wurtzite GaN in P63mc, interstitial Ta, charge +3 / r2SCAN / Ta-N bond length (2 nearest N atoms) 1.97 angstrom / radial force constant kr between Ta and each of its 2 nearest N neighbours 15.3 eV/Å² / Ta–N distance (3rd nearest N atom) 2.02 angstrom / Ta–N stretching force constant for the 3rd nearest N atom 13.8 eV/Å² / separation between tantalum and its 4th closest neighboring nitrogen atom 2.32 angstrom / bond-stretching force constant k between Ta and its 4th closest N atom 1.2 eV/Å²